DFT results

r2SCAN with HSE06 band edges run on defect chalcopyrite zinc gallium selenide, zinc antisite on the gallium site, site 2b at 0 0 0.5 (remark: further charges may be stable) finished: unpaired electron count at charge 0 = 1, unpaired electron count at charge -1 = 0.00
HSE06 run on strontium iron tungsten oxide (Sr3Fe2WO9) [C2/m, #12], (100)-oriented surface, terminated by O over O, from the bulk band edges finished: E_vac − E_VBM = 6.41 eV
r2SCAN+U run on nickel palladium fluoride (NiPdF6) [R-3, #148], (0001)-oriented surface, terminated by half a layer of Ni over 3 F, from the bulk band edges finished: E_vac − E_VBM = 10.46 eV
HSE06 run on BaZnMo2O8 [P-3m1], (10-10) surface, ending in O (out of MoO2) over MoO (out of MoO2) and 2 O, from the bulk band edges finished: electron affinity χ = 4.10 eV
DD-RSH-CAM run on krieselite (Al2GeO4F2), oxygen vacancy, site 4c at 0.03 0.25 0.28 (remark: further charges may be stable) finished: (+2/+1) defect level above the top of the valence band = 4.25 eV, (+2/+1) defect level below the bottom of the conduction band = 4.87 eV, (+1/0) defect level above the top of the valence band = 4.38 eV, donor ionization energy (+1/0) = 4.75 eV
r²SCAN run on barium magnesium fluoride (BaMg2F6) [P4/mmm, #123], (100)-oriented surface, terminated by BaF2 over Mg2F4, from the bulk band edges finished: electron affinity χ = -0.75 eV
r2SCAN with HSE06 band edges run on scandium indium sulfide (Sc3InS6) [R3, #146], nitrogen dopant on a sulfur site, site 9b at 0.0 0.69 0.6 (remark: further charges may be stable) finished: (+3/+1) defect level above the top of the valence band = 0.35 eV, (+3/+1) defect level below the bottom of the conduction band = 2.05 eV, (+1/-1) defect level above the top of the valence band = 0.46 eV, (+1/-1) defect level below the bottom of the conduction band = 1.94 eV
r²SCAN run on Cu-Ag-Zn compound CuAgZn2 [P4/mmm, #123], (100)-oriented surface, terminated by 2 Zn over CuAg finished: work function φ = 3.87 eV
r2SCAN+rVV10 run on C3H4BN2Cl3 [P-1, #2], self-localized electron finished: trapping energy = 0.63 eV, E_c − E_t = 1.85 eV, lattice distortion energy = 1.22 eV, migration barrier = 0.37 eV
r2SCAN+rVV10 run on C6H8CoO4 [C2/c, #15], neutral cobalt vacancy, Co-rich finished: formation enthalpy = 2.44 eV
r2SCAN with HSE06 band edges run on copper magnesium aluminum selenide (CuMg2AlSe4) [I-42m, #121], nitrogen dopant on a selenium site (remark: further charges may be stable) finished: zero-phonon line for electron capture in charge state 0 = 1.97 eV, E_rel (e⁻ capture at q = 0) = 0.27 eV, mean phonon energy E_ph for capture of an electron by the 0 charge state = 50 meV, classical electron capture barrier for charge state 0 = 2.74 eV, peak emission energy E_em for electron capture at charge 0 (if radiative) = 1.71 eV, FWHM at room temperature of the luminescence from electron capture by a centre of charge 0 = 0.31 eV
r²SCAN run on barium niobium oxide (BaNbO3) [P6_3/mmc, #194], (10-11)-oriented surface, terminated by BaO over Nb, from the bulk band edges finished: electron affinity χ = 2.15 eV